Simulation summary

Task: estimate the DFT-r2SCAN result for an O atom (neighbours Ga at 1.84 Å (which has 4 O), Ga at 1.88 Å (4 O), Ga at 2.00 Å (6 O)) in amorphous In-Ga oxide (In:Ga = 1:2) (defect-free, quenched sample 8) (remark: not checked against measurements; a learned potential made the glass).
Answer: O 1s BE shift (initial state only) vs. mean O BE of the defect-free film 0.29 eV

Task: estimate the DFT-r2SCAN result for an O atom (bonded to 2 In and 2 Zn; 3.48 Å from the defect) at interstitial H (charge -1; as H on metal; nearest metals Zn at 1.7 Å, Zn at 2.0 Å, In at 2.0 Å, In at 2.8 Å and Zn at 3.3 Å) in a-In-Zn-O (cation ratio In:Zn = 1:2) (remark: not checked against measurements; a learned potential made the glass; it may ionize in a larger cell; usually not the lowest form at this charge; without the cell's charged background, about 0.2 eV higher per unit of positive charge; with the core hole its sign may differ).
Answer: O 1s BE shift (initial state only) vs. mean O BE of the defect-free film -0.09 eV and initial-state O 1s core-level binding energy shift relative to the same atom in the defect-free structure -0.13 eV

Q: What does DFT-r2SCAN give for an O atom (bonded to 4 In; 3.84 Å from the defect) at an O vacancy holding two H (charge +2; as one H on metal and a hydroxyl; the missing O was bonded to 3 In and 1 Zn; nearest metals In at 2.1 Å, In at 2.1 Å, In at 2.6 Å, Zn at 2.9 Å and In at 3.2 Å) in a-In-Zn-O (cation ratio In:Zn = 2:1) (remark: not checked against measurements; a learned potential made the glass; without the cell's charged background, about 0.2 eV higher per unit of positive charge; with the core hole its sign may differ)?
A: The O 1s BE shift (initial state only) vs. mean O BE of the defect-free film is 0.32 eV and the initial-state O 1s core-level binding energy shift relative to the same atom in the defect-free structure is -0.02 eV.

Task: estimate the DFT-r2SCAN result for an O atom (bonded to 1 Ga and 2 Zn; 3.20 Å from the defect) at interstitial H (charge -1; as a hydroxyl; nearest metals Zn at 2.5 Å, Zn at 2.6 Å, Zn at 2.6 Å, Zn at 2.6 Å and In at 2.7 Å) in amorphous multicomponent oxide with In, Ga and Zn cations in a mole ratio of 1:1:2 (remark: not checked against measurements; a learned potential made the glass; it may ionize in a larger cell; metals trap two of the electrons, and in HSE06 such forms are almost never as stable as charge +1; includes a lasting rearrangement of the glass; without the cell's charged background, about 0.2 eV higher per unit of positive charge; with the core hole its sign may differ).
Answer: O 1s BE shift (initial state only) vs. mean O BE of the defect-free film -0.69 eV and initial-state O 1s core-level binding energy shift relative to the same atom in the defect-free structure -0.54 eV

Task: estimate the DFT-r2SCAN result for an O atom (bonded to 1 In and 2 Zn; 2.94 Å from the defect) at an O vacancy holding one H (charge -1; as H on metal; the missing O was bonded to 1 Ga and 2 Zn; nearest metals Ga at 1.6 Å, Zn at 1.7 Å, Zn at 2.3 Å, Zn at 3.1 Å and Zn at 3.2 Å) in amorphous multicomponent oxide with In, Ga and Zn cations in a mole ratio of 1:1:4 (remark: not checked against measurements; a learned potential made the glass; metals trap two of the electrons, and in HSE06 such forms are almost never as stable as charge +1; without the cell's charged background, about 0.2 eV higher per unit of positive charge; with the core hole its sign may differ).
Answer: O 1s BE shift (initial state only) vs. mean O BE of the defect-free film -0.08 eV and initial-state O 1s core-level binding energy shift relative to the same atom in the defect-free structure -0.01 eV

Q: What does DFT-r2SCAN give for an O atom (bonded to 2 In and 2 Ga; to 2 In and 1 Ga without the defect; 3.30 Å from the defect) at an O vacancy (charge 0; the missing O was bonded to 1 In and 2 Ga; nearest metals Ga at 1.4 Å, In at 1.9 Å, Ga at 2.2 Å, In at 3.6 Å and Ga at 3.7 Å) in amorphous In-Ga oxide (In:Ga = 1:1) (remark: not checked against measurements; a learned potential made the glass; with the core hole its sign may differ)?
A: The O 1s BE shift (initial state only) vs. mean O BE of the defect-free film is -0.37 eV and the initial-state O 1s core-level binding energy shift relative to the same atom in the defect-free structure is -0.17 eV.

Q: What does DFT-r2SCAN give for an O atom (bonded to 1 In, 2 Ga and 1 Zn; 3.21 Å from the defect) at interstitial H (charge -1; as a hydroxyl; nearest metals Zn at 2.4 Å, Ga at 2.5 Å, In at 2.6 Å, Zn at 2.7 Å and Zn at 2.7 Å) in amorphous multicomponent oxide with In, Ga and Zn cations in a mole ratio of 1:4:1 (remark: not checked against measurements; a learned potential made the glass; it may ionize in a larger cell; metals trap two of the electrons, and in HSE06 such forms are almost never as stable as charge +1; without the cell's charged background, about 0.2 eV higher per unit of positive charge; with the core hole its sign may differ)?
A: The O 1s BE shift (initial state only) vs. mean O BE of the defect-free film is 0.12 eV and the initial-state O 1s core-level binding energy shift relative to the same atom in the defect-free structure is 0.01 eV.

Q: What does DFT-r2SCAN give for an O atom (bonded to 4 Ga; 2.51 Å from the defect) at an O vacancy with two H 4.2 and 7.2 Å away (charge +2; as one H on metal and a hydroxyl; the missing O was bonded to 3 Ga; the metals nearest to the vacant site are Ga at 1.9 Å, Ga at 2.2 Å, Ga at 2.3 Å, Ga at 3.0 Å and Ga at 3.0 Å) in a-In-Ga-O (cation ratio In:Ga = 1:5) (remark: not checked against measurements; a learned potential made the glass; without the cell's charged background, about 0.2 eV higher per unit of positive charge; with the core hole its sign may differ)?
A: The O 1s BE shift (initial state only) vs. mean O BE of the defect-free film is 0.27 eV and the initial-state O 1s core-level binding energy shift relative to the same atom in the defect-free structure is 0.33 eV.

Q: What does DFT-r2SCAN give for an O atom (bonded to 2 In and 2 Zn; 3.35 Å from the defect) at an O vacancy (charge +2; the missing O was bonded to 3 In and 1 Zn; nearest metals In at 2.3 Å, In at 2.3 Å, In at 2.4 Å, Zn at 2.8 Å and Zn at 3.3 Å) in amorphous multicomponent oxide with In, Ga and Zn cations in a mole ratio of 2:1:3 (remark: not checked against measurements; a learned potential made the glass; without the cell's charged background, about 0.2 eV higher per unit of positive charge; with the core hole its sign may differ)?
A: The O 1s BE shift (initial state only) vs. mean O BE of the defect-free film is -0.05 eV and the initial-state O 1s core-level binding energy shift relative to the same atom in the defect-free structure is -0.11 eV.

Task: estimate the DFT-r2SCAN result for an O atom (bonded to 4 In; 2.82 Å from the defect) at an O vacancy holding one H (charge -1; as H on metal; the missing O was bonded to 3 In; nearest metals In at 1.8 Å, In at 2.1 Å, In at 2.4 Å, In at 3.4 Å and In at 3.6 Å) in a-In-Zn-O (cation ratio In:Zn = 5:1) (remark: not checked against measurements; a learned potential made the glass; it may ionize in a larger cell; metals trap two of the electrons, and in HSE06 such forms are almost never as stable as charge +1; without the cell's charged background, about 0.2 eV higher per unit of positive charge; with the core hole its sign may differ).
Answer: O 1s BE shift (initial state only) vs. mean O BE of the defect-free film 0.65 eV and initial-state O 1s core-level binding energy shift relative to the same atom in the defect-free structure 0.17 eV

Q: What does DFT-r2SCAN give for an O atom (bonded to 3 Ga; 2.66 Å from the defect) at interstitial H (charge -1; as a hydroxyl; nearest metals Ga at 2.3 Å, Ga at 2.5 Å, Ga at 2.7 Å, Ga at 2.8 Å and Ga at 3.0 Å) in amorphous Ga2O3 (a-Ga2O3) (remark: not checked against measurements; a learned potential made the glass; metals trap two of the electrons; includes a lasting rearrangement of the glass; without the cell's charged background, about 0.2 eV higher per unit of positive charge; with the core hole its sign may differ)?
A: The O 1s BE shift (initial state only) vs. mean O BE of the defect-free film is -0.10 eV and the initial-state O 1s core-level binding energy shift relative to the same atom in the defect-free structure is -0.05 eV.

Task: estimate the DFT-r2SCAN result for an O atom (of a hydroxyl; neighbours Zn at 2.04 Å (which has 4 O), Zn at 2.08 Å (4 O), Zn at 2.15 Å (4 O); H at 0.983 Å; 0.98 Å from the defect) at interstitial H (charge +1; as a hydroxyl; nearest metals Zn at 2.4 Å, Zn at 2.5 Å, Zn at 2.5 Å, Ga at 3.0 Å and Zn at 3.0 Å) in amorphous Ga-Zn oxide (Ga:Zn = 1:1) (remark: not checked against measurements; a learned potential made the glass; without the cell's charged background, about 0.2 eV higher per unit of positive charge; with the core hole its sign may differ).
Answer: O 1s BE shift (initial state only) vs. mean O BE of the defect-free film 1.09 eV and initial-state O 1s core-level binding energy shift relative to the same atom in the defect-free structure 1.89 eV

Q: What does DFT-r2SCAN give for an O atom (bonded to 2 Ga and 1 Zn; 2.72 Å from the defect) at an O vacancy holding two H (charge 0; as two H on metals; the missing O was bonded to 2 Ga and 1 Zn; nearest metals Ga at 1.8 Å, Zn at 2.0 Å, Ga at 2.8 Å, Zn at 3.2 Å and Zn at 3.3 Å) in a-Ga-Zn-O (cation ratio Ga:Zn = 1:5) (remark: not checked against measurements; a learned potential made the glass; includes a lasting rearrangement of the glass; with the core hole its sign may differ)?
A: The O 1s BE shift (initial state only) vs. mean O BE of the defect-free film is 0.26 eV and the initial-state O 1s core-level binding energy shift relative to the same atom in the defect-free structure is 0.24 eV.

Q: What does DFT-r2SCAN give for an O atom (bonded to 2 Ga and 1 Zn; 2.68 Å from the defect) at an O vacancy holding two H (charge +2; as one H on metal and a hydroxyl; the missing O was bonded to 2 Ga and 1 Zn; nearest metals Ga at 1.8 Å, Ga at 1.9 Å, Zn at 2.6 Å, Zn at 3.2 Å and Ga at 3.4 Å) in amorphous multicomponent oxide with In, Ga and Zn cations in a mole ratio of 1:3:6 (remark: not checked against measurements; a learned potential made the glass; without the cell's charged background, about 0.2 eV higher per unit of positive charge; with the core hole its sign may differ)?
A: The O 1s BE shift (initial state only) vs. mean O BE of the defect-free film is 0.71 eV and the initial-state O 1s core-level binding energy shift relative to the same atom in the defect-free structure is 0.34 eV.

Task: estimate the DFT-r2SCAN result for an O atom (neighbours Ga at 1.87 Å (which has 4 O), Ga at 1.87 Å (4 O), Zn at 1.92 Å (4 O); 3.9 Å from the defect) at an O vacancy (charge 0; the missing O was bonded to 3 Ga; nearest metals Ga at 1.4 Å, Ga at 2.2 Å, Ga at 2.8 Å, Zn at 3.3 Å and Ga at 3.3 Å) in a-Ga-Zn-O (cation ratio Ga:Zn = 2:1) (remark: not checked against measurements; a learned potential made the glass; with the core hole its sign may differ).
Answer: O 1s BE shift (initial state only) vs. mean O BE of the defect-free film 0.63 eV and initial-state O 1s core-level binding energy shift relative to the same atom in the defect-free structure 0.86 eV

Q: What does DFT-r2SCAN give for an O atom (bonded to 2 Ga and 1 Zn; 3.12 Å from the defect) at an O vacancy with one H 2.2 Å away (charge -1; as H on metal; the missing O was bonded to 1 Ga and 2 Zn; the metals nearest to the vacant site are Zn at 1.6 Å, Ga at 1.7 Å, Zn at 1.7 Å, Zn at 2.7 Å and Zn at 3.3 Å) in amorphous InGaZnO4 (a-InGaZnO4) (remark: not checked against measurements; a learned potential made the glass; it may ionize in a larger cell; metals trap two of the electrons, and in HSE06 such forms are almost never as stable as charge +1; without the cell's charged background, about 0.2 eV higher per unit of positive charge; with the core hole its sign may differ)?
A: The O 1s BE shift (initial state only) vs. mean O BE of the defect-free film is -0.05 eV and the initial-state O 1s core-level binding energy shift relative to the same atom in the defect-free structure is 0.06 eV.

Q: What does DFT-r2SCAN give for an O atom (bonded to 3 Ga; to 4 Ga without the defect; 3.62 Å from the defect) at interstitial H (charge +1; as a hydroxyl; nearest metals Ga at 2.5 Å, Ga at 2.6 Å, Ga at 2.6 Å, Ga at 2.7 Å and Ga at 3.3 Å) in a-Ga-Zn-O (cation ratio Ga:Zn = 5:1) (remark: not checked against measurements; a learned potential made the glass; includes a lasting rearrangement of the glass; without the cell's charged background, about 0.2 eV higher per unit of positive charge; with the core hole its sign may differ)?
A: The O 1s BE shift (initial state only) vs. mean O BE of the defect-free film is 0.74 eV and the initial-state O 1s core-level binding energy shift relative to the same atom in the defect-free structure is -0.10 eV.

Q: What does DFT-r2SCAN give for an O atom (bonded to 4 In; 2.91 Å from the defect) at an O vacancy holding one H (charge -1; as H on metal; the missing O was bonded to 4 In; nearest metals In at 2.0 Å, In at 2.4 Å, Zn at 2.6 Å, In at 2.8 Å and In at 2.8 Å) in amorphous multicomponent oxide with In, Ga and Zn cations in a mole ratio of 10:1:1 (remark: not checked against measurements; a learned potential made the glass; it may ionize in a larger cell; metals trap two of the electrons, and in HSE06 such forms are almost never as stable as charge +1; includes a lasting rearrangement of the glass; without the cell's charged background, about 0.2 eV higher per unit of positive charge; with the core hole its sign may differ)?
A: The O 1s BE shift (initial state only) vs. mean O BE of the defect-free film is -0.12 eV and the initial-state O 1s core-level binding energy shift relative to the same atom in the defect-free structure is -0.06 eV.

Task: estimate the DFT-r2SCAN result for an O atom (bonded to 2 In and 1 Ga; 3.70 Å from the defect) at interstitial H (charge -1; as a hydroxyl; nearest metals Ga at 2.3 Å, In at 2.7 Å, In at 2.8 Å, In at 2.9 Å and In at 3.1 Å) in a-In-Ga-O (cation ratio In:Ga = 3:1) (remark: not checked against measurements; a learned potential made the glass; metals trap two of the electrons, and in HSE06 such forms are almost never as stable as charge +1; includes a lasting rearrangement of the glass; without the cell's charged background, about 0.2 eV higher per unit of positive charge; with the core hole its sign may differ).
Answer: O 1s BE shift (initial state only) vs. mean O BE of the defect-free film 0.10 eV and initial-state O 1s core-level binding energy shift relative to the same atom in the defect-free structure -0.30 eV

Q: What does DFT-r2SCAN give for an O atom (bonded to 3 Ga; 2.57 Å from the defect) at interstitial H (charge +1; as a hydroxyl; nearest metals Zn at 2.3 Å, In at 2.6 Å, Ga at 2.8 Å, Zn at 2.9 Å and Ga at 2.9 Å) in amorphous multicomponent oxide with In, Ga and Zn cations in a mole ratio of 1:3:2 (remark: not checked against measurements; a learned potential made the glass; includes a lasting rearrangement of the glass; without the cell's charged background, about 0.2 eV higher per unit of positive charge; with the core hole its sign may differ)?
A: The O 1s BE shift (initial state only) vs. mean O BE of the defect-free film is 0.35 eV and the initial-state O 1s core-level binding energy shift relative to the same atom in the defect-free structure is -0.01 eV.

Q: What does DFT-r2SCAN give for an O atom (bonded to 3 In and 1 Ga; 3.90 Å from the defect) at an O vacancy holding two H (charge +2; as one H on metal and a hydroxyl; the missing O was bonded to 2 In and 1 Ga; nearest metals Ga at 1.8 Å, In at 2.1 Å, In at 2.5 Å, Ga at 2.9 Å and Zn at 3.1 Å) in amorphous In-Ga-Zn oxide (In:Ga:Zn = 2:3:1) (remark: not checked against measurements; a learned potential made the glass; without the cell's charged background, about 0.2 eV higher per unit of positive charge; with the core hole its sign may differ)?
A: The O 1s BE shift (initial state only) vs. mean O BE of the defect-free film is -0.04 eV and the initial-state O 1s core-level binding energy shift relative to the same atom in the defect-free structure is 0.10 eV.

Task: estimate the DFT-r2SCAN result for an O atom (bonded to 1 In and 3 Zn; 2.91 Å from the defect) (the lower in shift of 2 such) at an O vacancy holding two H (charge 0; as two H on metals; the missing O was bonded to 4 Zn; nearest metals Zn at 1.7 Å, Zn at 2.0 Å, Zn at 2.5 Å, Zn at 3.1 Å and Zn at 3.4 Å) in a-In-Zn-O (cation ratio In:Zn = 1:3) (remark: not checked against measurements; a learned potential made the glass; includes a lasting rearrangement of the glass; with the core hole its sign may differ).
Answer: O 1s BE shift (initial state only) vs. mean O BE of the defect-free film 0.03 eV and initial-state O 1s core-level binding energy shift relative to the same atom in the defect-free structure 0.03 eV

Q: What does DFT-r2SCAN give for an O atom (bonded to 1 In and 3 Zn; 2.85 Å from the defect) at interstitial H (charge -1; as H on metal; nearest metals Zn at 1.6 Å, Zn at 1.7 Å, In at 3.1 Å, In at 3.4 Å and Zn at 3.4 Å) in amorphous multicomponent oxide with In, Ga and Zn cations in a mole ratio of 5:1:6 (remark: not checked against measurements; a learned potential made the glass; usually not the lowest form at this charge; includes a lasting rearrangement of the glass; without the cell's charged background, about 0.2 eV higher per unit of positive charge; with the core hole its sign may differ)?
A: The O 1s BE shift (initial state only) vs. mean O BE of the defect-free film is -0.55 eV and the initial-state O 1s core-level binding energy shift relative to the same atom in the defect-free structure is -0.45 eV.

Task: estimate the DFT-r2SCAN result for an O atom (neighbours Ga at 2.02 Å (which has 5 O), Ga at 2.02 Å (5 O), In at 2.11 Å (5 O), In at 2.36 Å (6 O); 3.03 Å from the defect) at an O vacancy (charge 0; the missing O was bonded to 2 In and 2 Ga; nearest metals In at 1.8 Å, Ga at 1.8 Å, In at 2.1 Å, Ga at 2.3 Å and Ga at 3.7 Å) in a-In-Ga-O (cation ratio In:Ga = 2:1) (remark: not checked against measurements; a learned potential made the glass; with the core hole its sign may differ).
Answer: O 1s BE shift (initial state only) vs. mean O BE of the defect-free film 0.16 eV and initial-state O 1s core-level binding energy shift relative to the same atom in the defect-free structure 0.63 eV

Q: What does DFT-r2SCAN give for an O atom (bonded to 1 In, 1 Ga and 2 Zn; 3.90 Å from the defect) at interstitial H (charge -1; as a hydroxyl; nearest metals Zn at 2.4 Å, In at 2.7 Å, In at 3.1 Å, Ga at 3.1 Å and Ga at 3.2 Å) in amorphous multicomponent oxide with In, Ga and Zn cations in a mole ratio of 4:1:1 (remark: not checked against measurements; a learned potential made the glass; it may ionize in a larger cell; metals trap two of the electrons, and in HSE06 such forms are almost never as stable as charge +1; includes a lasting rearrangement of the glass; without the cell's charged background, about 0.2 eV higher per unit of positive charge; with the core hole its sign may differ)?
A: The O 1s BE shift (initial state only) vs. mean O BE of the defect-free film is 0.08 eV and the initial-state O 1s core-level binding energy shift relative to the same atom in the defect-free structure is 0.16 eV.

Q: What does DFT-r2SCAN give for an O atom (bonded to 3 In and 1 Ga; 2.79 Å from the defect) at an O vacancy holding one H (charge +1; as H on metal; the missing O was bonded to 2 In and 1 Ga; nearest metals In at 1.9 Å, In at 2.1 Å, Ga at 2.7 Å, Ga at 3.1 Å and Ga at 3.4 Å) in amorphous multicomponent oxide with In, Ga and Zn cations in a mole ratio of 3:2:1 (remark: not checked against measurements; a learned potential made the glass; without the cell's charged background, about 0.2 eV higher per unit of positive charge; with the core hole its sign may differ)?
A: The O 1s BE shift (initial state only) vs. mean O BE of the defect-free film is 0.26 eV and the initial-state O 1s core-level binding energy shift relative to the same atom in the defect-free structure is 0.13 eV.

Q: What does DFT-r2SCAN give for an O atom (bonded to 2 In and 1 Zn; 3.83 Å from the defect) at interstitial H (charge -1; as a hydroxyl; nearest metals Zn at 2.4 Å, In at 2.6 Å, Ga at 2.6 Å, In at 2.7 Å and In at 2.9 Å) in amorphous multicomponent oxide with In, Ga and Zn cations in a mole ratio of 3:1:1 (remark: not checked against measurements; a learned potential made the glass; metals trap two of the electrons, and in HSE06 such forms are almost never as stable as charge +1; includes a lasting rearrangement of the glass; without the cell's charged background, about 0.2 eV higher per unit of positive charge; with the core hole its sign may differ)?
A: The O 1s BE shift (initial state only) vs. mean O BE of the defect-free film is -0.46 eV and the initial-state O 1s core-level binding energy shift relative to the same atom in the defect-free structure is -0.78 eV.

Q: What does DFT-r2SCAN give for an O atom (bonded to 4 In; 2.77 Å from the defect) at an O vacancy holding two H (charge +2; as one H on metal and a hydroxyl; the missing O was bonded to 3 In; nearest metals In at 2.2 Å, In at 2.3 Å, In at 2.4 Å, In at 3.2 Å and In at 3.2 Å) in amorphous In2O3 (a-In2O3) (remark: not checked against measurements; a learned potential made the glass; without the cell's charged background, about 0.2 eV higher per unit of positive charge; with the core hole its sign may differ)?
A: The O 1s BE shift (initial state only) vs. mean O BE of the defect-free film is 0.26 eV and the initial-state O 1s core-level binding energy shift relative to the same atom in the defect-free structure is 0.11 eV.

Task: estimate the DFT-r2SCAN result for an O atom (bonded to 3 In and 1 Zn; 2.79 Å from the defect) at an O vacancy (charge 0; the missing O was bonded to 4 In; nearest metals In at 2.0 Å, In at 2.1 Å, In at 2.2 Å, In at 2.6 Å and Ga at 3.5 Å) in amorphous multicomponent oxide with In, Ga and Zn cations in a mole ratio of 3:1:2 (remark: not checked against measurements; a learned potential made the glass; includes a lasting rearrangement of the glass; with the core hole its sign may differ).
Answer: O 1s BE shift (initial state only) vs. mean O BE of the defect-free film 0.11 eV and initial-state O 1s core-level binding energy shift relative to the same atom in the defect-free structure 0.22 eV

Q: What does DFT-r2SCAN give for an O atom (neighbours Zn at 1.93 Å (which has 4 O), Zn at 1.97 Å (4 O), Zn at 2.14 Å (5 O), Zn at 2.24 Å (4 O); 2.74 Å from the defect) at interstitial H (charge -1; as H on metal; nearest metals Zn at 1.6 Å, Zn at 1.7 Å, Zn at 2.3 Å, Zn at 2.5 Å and Ga at 2.9 Å) in amorphous Ga-Zn oxide (Ga:Zn = 1:2) (remark: not checked against measurements; a learned potential made the glass; usually not the lowest form at this charge; without the cell's charged background, about 0.2 eV higher per unit of positive charge; with the core hole its sign may differ)?
A: The O 1s BE shift (initial state only) vs. mean O BE of the defect-free film is -0.56 eV and the initial-state O 1s core-level binding energy shift relative to the same atom in the defect-free structure is -0.47 eV.